First-principles data

According to DFT-HSE06, Sn on the Sb site in cubic ordered AlSb₀.₇₅As₀.₂₅ [P-43m] (an ordered alloy) has a d_min(Sn–Al), q = +1 of 2.66 Å, an off-centre displacement of the Sn atom at charge +1 of 0.11 Å, a d_min(Sn–Al), q = 0 of 2.65 Å and an off-centre displacement of the Sn atom at charge 0 of 0.04 Å.

At the DFT-r2SCAN level, Sn on As's site in InAl3As4 [P-43m] (an ordered alloy) shows a d_min(Sn–Al), q = 0 of 2.60 Å and an off-centre displacement of the Sn atom at charge 0 of 0.07 Å.